Computed values

formula & system & theory & remark & result \\
\hline
biaxially strained H-covered Si(001)-(2×1), ε = −1.5% & neutral S atom on Si's site, 2.29 nm² supercell & HSE06-D3(BJ)//r2SCAN+rVV10 & r2SCAN+rVV10 missed its lab check; its electronic state is in doubt; the dopant has lost some of that site's bonds & layer-9-to-layer-2 segregation energy, negative values favour segregation -0.33 eV \\
Cl-passivated Ge(001)-(2×1) & neutral Bi atom on Ge's site, 1.28 nm² supercell & HSE06-D3(BJ)//r2SCAN+rVV10 & r2SCAN+rVV10 missed its lab check & layer-9-to-layer-2 segregation energy, negative values favour segregation -0.31 eV; segregation energy from the ninth to the third atomic layer (between the dimer rows), negative if favourable -0.25 eV; E(layer 3, under a dimer row) − E(layer 9) -0.07 eV; ΔE_seg (L9 → L4, sub-dimer-row site), <0 favourable 0.04 eV; E(layer 6) − E(layer 9) -0.04 eV; E_seg (layer 9 → layer 1), with that site's Cl released as ½ Cl2(g), negative if favorable -0.43 eV \\